Simulation summary

Formula	Symmetry	Functional	G [GPa]	Young modulus [GPa]
CuPd2Zr	No. 59	r²SCAN	58	155